revTPSS predicts that Ag3 As2 Ca3 P1 in P-62m, #189 has an atomic volume of 20.6 Å3/atom. PBEsol gives a Pb_Al center (site 1 of 2) in Al2 As3 In4 P3 in P3m1, #156 (1-in-8 replacement) (remark: doubtful: the moment doesn't fit the electron count, so bands are partly filled on this k-mesh) a total spin magnetic moment of the cell of 0.556 μB and a maximum local spin moment of 0.071 μB. r2SCAN+D3(BJ)-ATM gives an ordered In₀.₈Ga₀.₂P(100) slab in I-4, #82 (13.7 Å slab) an electron affinity (EA) of 3.40 eV. PBEsol gives La1 Si2 Y1 in Amm2, #38 a bulk modulus B0 of 80 GPa. r2SCAN-L gives a V_Si (q = 0) center in Ca1 Si1 Zn1 in P6₃/mmc, #194 (cell size N_atoms = 24) an electronic DOS in a window of about ±0.4 eV centered on the Fermi energy of 0.361 states/eV per atom. HSE06 gives a Cd1 Pb2 Se1 Te2(11-20) slab in P3m1, #156 (8.7 Å slab) an electron affinity (EA) of 3.68 eV. HSE06 predicts that a K_La center in Ag1 La1 Mg2 in F-43m, #216 (1-in-8 replacement) has a substitutional energy of 2.20 eV. r²SCAN gives Bi1 Cs1 Sn1 in Cmc2₁, #36 a lattice constant a of 4.628 Å, a unit-cell parameter b of 7.982 Å, a lattice constant c of 14.32 Å, a crystallographic density Dx of 5.784 g/cm³, an average nearest-neighbour interatomic distance of 3.309 Å and an average distance from Cs to its 16 nearest neighbors of 4.412 Å. LDA predicts that a Se_Si center in 1T-SiTe₂ in P-3m1, #164 (11.1% Se doping) has an electronic DOS in a window of about ±0.4 eV centered on the Fermi energy of 0.463 states/eV per atom. TASK gives a N5 Nb1 Y4(110) slab in I4, #79 (10.6 Å slab) a calculated Eg of 0.00 eV. HSE06 gives a Pd_Ag center in Ag1 Au3 Cs4 in Pmm2, #25 (1-in-4 replacement) (remark: doubtful: it includes the strain energy of another functional's geometry) a substitutional energy of 0.10 eV. DD-PBE0 gives CaBi2O6 in P-31m a calculated widest gap in the density of states around EF of 3.181 eV and a calculated E_gap (HOMO-LUMO) of 3.181 eV. r²SCAN predicts that a V_Pt (q = 0) center (next to 6 Fe and 6 Pt) in Fe4 Pt5 in I4/mmm, #139 (cell size N_atoms = 27) has a mean outward relaxation of the nearest neighbours around the defect of -0.071 Å and a displacement d_max of the most displaced host atom of 0.175 Å. r²SCAN gives an Au1 Ni2 Sb2 Sn2(10-11) slab in R-3m, #166 (11.0 Å slab) an E_surf of 0.59 J m⁻². r²SCAN gives Co3 Ga1 Mg2 in R-3m, #166 an electronic DOS in a window of about ±0.4 eV centered on the Fermi energy of 0.441 states/eV per atom, a spin polarisation of the electronic states near the Fermi level of -26.57 % and a maximum local spin moment of 1.612 μB. EAM (force field) predicts that a Fe7 W6(10-11) slab in R-3m, #166 (4.0 Å slab) has an E_surf of 2.85 J m⁻². r2SCAN+D3(BJ) predicts that a neutral Ge-on-As antisite in BaGeAs2O8 in C2/m (36-atom cell) has a total spin magnetic moment of the cell of 1 μB and a maximum local spin moment of 0.690 μB. HSE06+D3(BJ) predicts that a Cl_S center (site 2 of 5) in S5 Se1 Sn2 Zr1 in Cm, #8 (1-in-15 replacement) has a calculated widest gap in the density of states around EF of 0.961 eV and a calculated E_gap (HOMO-LUMO) of 0.000 eV. PBEsol+DMFT gives Co2Pd2Ni5 in C2/m a largest paramagnetic-state d-shell local moment at long times of 1.558 μB, a max. d-shell μ_inst of 1.862 μB and a ratio of the quasiparticle effective mass to the band mass of 3.498. OFR2 gives the (100) surface of ramsdellite TiO2 in Pnma (18.8 Å film) an ionisation energy of 7.76 eV. When TiO2 (anatase, I41/amd) is measured, the ionisation energy is 7.3 eV (valence band maximum relative to vacuum). SOGGA gives a neutral C interstitial in Rh4PtGa5 in P4/mmm (40-atom cell, from the pure elements) (remark: doubtful: it includes the strain energy of another functional's geometry) an energy of formation of 2.94 eV. r²SCAN predicts that Co substituting for Pd (site 2 of 5) in Pd12AuSn3 in P4/mmm (1 in 24) has a lattice constant a of 4.000 Å, a lattice constant c of 15.84 Å, a mean distance between the dopant and its 12 nearest neighbours of 2.784 Å and a relative variation of the volume per atom of -0.428 %. r²SCAN gives an As2 Ba1 Mg2(100) slab in I4/mmm, #139 (17.2 Å slab) a calculated Eg^dir of 0.886 eV. rVV10 predicts that a Cu_Ni center in Ge1 Ni1 in P4/nmm, #129 (1-in-16 replacement) (remark: doubtful: it includes the strain energy of another functional's geometry) has a substitutional energy of 0.90 eV.